[hybrid DFT (HSE06)] LiAlGe (F-43m), temperature: 300: lattice thermal conductivity in its best direction at 300 K by the Boltzmann equation in HSE06 = 17.51 W/(m K), mean lattice thermal conductivity with one isotope of each element at 300 K by the Boltzmann equation in HSE06 = 18.53 W/(m K), share of the heat-carrying phonons' scattering that is by four-phonon collisions in HSE06 at 300 K = 5 %, free path beyond which half of the heat is carried at 300 K by the Boltzmann equation in HSE06 = 85.0 nm, lattice thermal conductivity along a at 300 K by the Boltzmann equation in HSE06 = 17.51 W/(m K), lattice thermal conductivity along b at 300 K by the Boltzmann equation in HSE06 = 17.51 W/(m K)
[hybrid DFT (HSE06)] spinel magnesium gallium oxide (Fd-3m, cubic), temperature: 300: lattice thermal conductivity in its best direction at 300 K by the Boltzmann equation in HSE06 = 22.27 W/(m K), mean lattice thermal conductivity with one isotope of each element at 300 K by the Boltzmann equation in HSE06 = 22.50 W/(m K), share of the heat-carrying phonons' scattering that is by four-phonon collisions at 300 K by the Boltzmann equation in HSE06 = 3.6 %, free path beyond which half of the heat is carried at 300 K by the Boltzmann equation in HSE06 = 148.6 nm, lattice thermal conductivity along a at 300 K by the Boltzmann equation in HSE06 = 22.27 W/(m K), lattice thermal conductivity along b at 300 K by the Boltzmann equation in HSE06 = 22.27 W/(m K) [expt.: thermal conductivity = 16.26 W/(m K) (spinel, single crystal, 298 K)]